Calculated properties

compound  space group  functional  remark  formation enthalpy [eV atom⁻¹]
Cu₆LaAs₂  P4/mmm  DFT-HSE06  doubtful: it includes the strain energy of another functional's geometry  -0.42
AlGaCo₄Ti₂  I-4m2  MS-B86bl  doubtful: it includes the strain energy of another functional's geometry  -0.55
Mo₄NbTa₃  P4/mmm  DFT (LDA)  doubtful: it includes the strain energy of another functional's geometry  -0.16
Li3NpS4  C2/c  DFT-PBEsol  -  -1.26
W₂TaHfSi₄  Pmmm  DFT-r2SCAN  -  -0.04
CuSr  P6₃/mmc  SevenNet-l3i5 (machine-learned potential)  -  -0.12
Ni4P2O9  Pnma  DFT-r2SCAN  -  -1.74
HgCa₂O₃  P-3m1  DFT-r2SCAN  -  -2.26
NbAl₄C₅  I4/m  DFT-HSE06  -  0.33
SrMnIn3  Pm-3m  DFT-PBEsol  -  -0.15
Al₂Cu₃La  P6/mmm  DFT-r2SCAN  -  -0.32
TiSc₂N₃  Cmcm  DFT-r2SCAN  -  -2.10
Cu₄LiCo₇  Pmm2  DFT-PBEsol  -  0.12
PtMn₂Cr  Fm-3m  DFT-PBEsol  doubtful  -0.02
CuV2Se4  C2/m  DFT-PBEsol  -  -0.61
In₃Al₃P₂As₃Sb  Pmm2  DFT-r2SCAN  -  -0.45